Computed values

crystal & symmetry & system & method & result \\
\hline
Ta2V2W3 & R-3m & - & GGA-PBEsol & near-Fermi-level density of states (DOS, window half-width ≈ 0.2 eV) 0.973 states/eV per atom; G$_{H}$ 66.15 GPa; isotropic Young's modulus in the Voigt–Reuss–Hill (VRH) scheme 182.5 GPa; elastic modulus C$_{11}$ 341.2 GPa; elastic modulus C$_{12}$ 200.7 GPa; elastic modulus C$_{13}$ 211.9 GPa \\
Ag2Ir5 & I4/mmm & - & r²SCAN & near-Fermi-level density of states (DOS, window half-width ≈ 0.2 eV) 0.746 states/eV per atom \\
beta-Sn & I4$_{1}$/amd & - & HSE & near-Fermi-level density of states (DOS, window half-width ≈ 0.2 eV) 0.409 states/eV per atom; mean Fermi velocity ⟨v$_{F}$⟩ 14.49 10⁵ m/s \\
Ta$_{5}$Ru & Cmmm & uniaxially strained by +4.5% along [100] & optB88-vdW & near-Fermi-level density of states (DOS, window half-width ≈ 0.2 eV) 0.764 states/eV per atom \\
Au$_{4}$CuSn & Cmmm & - & SCAN+rVV10 & near-Fermi-level density of states (DOS, window half-width ≈ 0.2 eV) 0.296 states/eV per atom \\
GaGeSb & R-3m & - & GGA-PBEsol & near-Fermi-level density of states (DOS, window half-width ≈ 0.2 eV) 0.116 states/eV per atom; G$_{H}$ 30.12 GPa; isotropic Young's modulus in the Voigt–Reuss–Hill (VRH) scheme 76.34 GPa; elastic modulus C$_{11}$ 94.35 GPa; elastic modulus C$_{12}$ 35.22 GPa; elastic modulus C$_{13}$ 29.42 GPa \\
BaSrTiNbO$_{6}$ & F$\bar{4}$3m & - & GGA-PBEsol & near-Fermi-level density of states (DOS, window half-width ≈ 0.2 eV) 0.203 states/eV per atom; G$_{H}$ 105.1 GPa; isotropic Young's modulus in the Voigt–Reuss–Hill (VRH) scheme 264.6 GPa; elastic modulus C$_{11}$ 344.4 GPa; elastic modulus C$_{12}$ 102.5 GPa; elastic modulus C$_{44}$ 95.64 GPa \\
YCd2 & P6/mmm & - & r²SCAN & near-Fermi-level density of states (DOS, window half-width ≈ 0.2 eV) 0.655 states/eV per atom; mean Fermi velocity ⟨v$_{F}$⟩ 5.688 10⁵ m/s; Drude ħω_p (rms average over x, y and z) 5.341 eV; intraband plasma frequency ω$_{p}$ (E ∥ ab) 4.672 eV; ω$_{p}$ ∥ c 6.476 eV; direction-averaged ρλ 11.49 10⁻¹⁶ Ω m² \\